[r²SCAN] TiW2Mo4Al (No. 160), R3m atomic arrangement with 50% mixed pairs: density of states within about 0.4 eV of the Fermi energy = 0.837 states/eV per atom, energy difference ΔE with respect to the R-3m arrangement having 100% dissimilar-atom pairs = 15.34 meV per atom